reaction Mo(CH2CHCH2)4(g) + (CH3)3CNH2(g) → Mo(s) + 14/3 CH3CHCH2(g) + CH3CN(g) by ωB97M-V with measured sublimation enthalpies (remark: this method missed its lab check) => enthalpy of reaction at 298 K -0.81 eV
RuO4/HCOOH process for Ru, RuO4(g) + 4 HCOOH(g) → Ru(s) + 4 CO2(g) + 4 H2O(g) by ωB97M-V with measured sublimation enthalpies (remark: this method missed its lab check) => enthalpy of reaction at 298 K -10.05 eV